First-principles data

Y4CuTe3 [R-3m] was studied in r²SCAN+rVV10, where its volume equals 27.6 Å³ per atom.
Within the study of doping limits (r²SCAN+rVV10, against HSE06's band edges), Sm2SnI2 [R-3m] is found to have a n-type doping limit below the conduction-band bottom of -3.23 eV.
The (1 2 0) facet of C4H4N2S2 [P21/c, monoclinic] was studied in r²SCAN+rVV10, where its surface energy equals 0.21 J/m².
Within r2SCAN meta-GGA, ZnCdCa2S4 [I-42m, tetragonal] is found to have a density-of-states mass of the electrons of 0.27 mₑ, a density-of-states mass of the holes of 4.27 mₑ, an electrons' least distance to the next band, among the states near their edge of 1.02 eV, an electron mass in the lightest direction of 0.26 mₑ, an electron mass in the heaviest direction of 0.32 mₑ and a distance from the electrons' edge to the other spin's of 0.00 eV.
Within r2SCAN meta-GGA, PbAu5K3 [Imma, orthorhombic] is found to have a magnetic moment of 0.00 μB per atom.
SnCaO3 [Pnma, orthorhombic] (ion: O, by: vacancy, directions: 1) was studied in a search for hops corrected in HSE06 (with a learned potential, which alone relaxed some or all structures) (remark: here with no correction for the supercell's size), where its migration barrier for O by vacancies along the easiest path, by HSE06 equals 0.68 eV.
CuLa3GeSe7 [P63, hexagonal] was studied in the study of doping limits (r²SCAN, against HSE06's band edges), where its n-type doping limit below the conduction-band bottom equals 0.48 eV, its p-type doping limit above the valence-band top equals -0.06 eV and its higher doping limit equals 0.48 eV.
Within r2SCAN meta-GGA, KSrNb2O6 [P4/mmm] is found to have a volume of 12.9 Å³ per atom.
Within r²SCAN+rVV10, Mg2HgTe3 [Cmc21] is found to have a volume of 33.8 Å³ per atom.
IrAl3 [P63/mmc] was studied in r2SCAN meta-GGA, where its surface energy of the lowest termination of the easiest face equals 1.27 J/m² and its work function of the lowest termination of the easiest face equals 3.73 eV.
cuprite-type Ag2O was studied in r2SCAN meta-GGA, where its magnetic moment equals 0.00 μB per atom.
Within optB86b-vdW, Zr2Se3S3 [Pm] is found to have a density of 4.70 g/cm³ and an energy above competing phases of 54 meV/atom.
The (0 0 1) facet of UK2OS3 [Immm, orthorhombic] was studied in r2SCAN meta-GGA, where its surface energy equals 0.15 J/m².
The (0 0 1) facet of KGe3AsP2 [Pnma, orthorhombic] was studied in r²SCAN+rVV10, where its surface energy equals 0.40 J/m².
Within r2SCAN meta-GGA, GaInAg2O4 [P2/m, monoclinic] is found to have an electrons' distance to the next band at their edge of 2.68 eV, a holes' least distance to the next band, among the states near their edge of 0.15 eV, a hole mass in the lightest direction of 0.76 mₑ, a hole mass in the heaviest direction of 1.96 mₑ, a distance from the holes' edge to the other spin's of 0.00 eV and a holes' distance to the next band at their edge of 0.17 eV.
Within the study of a defect (r²SCAN+rVV10, against HSE06's band edges), Cd_i in SnAg2Te2S [Cmc21, orthorhombic] is found to have a defect's formation energy in mid-gap, under the growth that favours it of 1.19 eV and an interstitial's formation energy in mid-gap, from its element of 0.05 eV.